DFT results

KZr2Te3 [P-6m2] / r2SCAN+rVV10 / enthalpy of formation: -1.1 eV per atom
Cs$_2$TiOF$_4$ [P4mm] / r2SCAN+rVV10 / enthalpy of formation: -3.4 eV per atom
La$_3$Ag$_3$Sb$_4$ [I$\bar{4}$3d] / r²SCAN / enthalpy of formation: -0.9 eV per atom
CoNi$_2$Be$_2$Si$_2$ [R$\bar{3}$m] / PBEsol / enthalpy of formation: -0.5 eV per atom
HfZrCu [Ima2] / r²SCAN / enthalpy of formation: -0.1 eV per atom
ThZnGa [Immm] / r2SCAN+rVV10 / enthalpy of formation: -0.5 eV per atom
NaRaF$_3$ [P4/mbm] / r2SCAN+rVV10 / enthalpy of formation: -3.6 eV per atom
rock-salt-derived Mg$_2$NbN$_3$ [C2/m] / r²SCAN / enthalpy of formation: -1.2 eV per atom
Ba$_2$SnSbO$_6$ [Fm$\bar{3}$m] / r²SCAN / enthalpy of formation: -2.3 eV per atom
GeBrCl [Pnma] / r2SCAN+rVV10 / enthalpy of formation: -0.7 eV per atom
Tl$_3$HgBr$_5$ [P4/mmm] / r2SCAN+rVV10 / enthalpy of formation: -0.8 eV per atom
Ti2MnBe2 [Fdd2] / r²SCAN / enthalpy of formation: -0.1 eV per atom
CsGaCr$_2$O$_8$ [P$\bar{3}$m1] / r²SCAN / enthalpy of formation: -2.0 eV per atom
CeMoBO$_6$ [P2$_1$/c] / r2SCAN+U / enthalpy of formation: -2.8 eV per atom
LiAlAs2O7 [C2] / r2SCAN+rVV10 / enthalpy of formation: -2.0 eV per atom
TbOsPO [P4/nmm] / r²SCAN / enthalpy of formation: -2.1 eV per atom
AgAlSiTe$_4$ [I$\bar{4}$] / r²SCAN / enthalpy of formation: -0.3 eV per atom
BaHI (barium hydride iodide) [P4/nmm] / r2SCAN+rVV10 / enthalpy of formation: -1.5 eV per atom
Li$_2$Cu$_2$ZrS$_4$ [C2/m] / r²SCAN / enthalpy of formation: -1.2 eV per atom
α-lithium iodate / r²SCAN / enthalpy of formation: -1.0 eV per atom [measured: formation enthalpy -120.31 kcal/mol, or -1.0434 eV/atom (298 K)]
La2SiI [R-3m] / r²SCAN / enthalpy of formation: -1.2 eV per atom
RbCuPdSe$_5$ [P2$_1$/m] / r²SCAN / enthalpy of formation: -0.5 eV per atom
Mo$_2$CoB$_2$ [Immm] / r²SCAN / enthalpy of formation: -0.5 eV per atom
ScNbGaC [P6$_3$mc] / r²SCAN / enthalpy of formation: -0.7 eV per atom